Computed values

| Compound | Space group | System | Functional | Remark | Near-Fermi-level density of states (DOS, window half-width ≈ 0.2 eV) [states/eV per atom] |
|---|---|---|---|---|---|
| tetragonal intermetallic CaIn$_{2}$Ga$_{2}$ | I4/mmm | (100) slab, film 9.1 angstroms in thickness | r2SCAN meta-GGA | - | 0.434 |
| Hf3Pd2In3 | P-62m | - | DFT (PBEsol) | - | 0.674 |
| intermetallic HfCu$_{2}$In | - | slab model of the (110) surface, around 9 Å in thickness | r2SCAN meta-GGA | - | 0.418 |
| rhombohedral intermetallic CuGaSn | R$\bar{3}$m | (11$\bar{2}$0) slab, film 10.7 angstroms in thickness | r²SCAN+rVV10 | doubtful | 0.326 |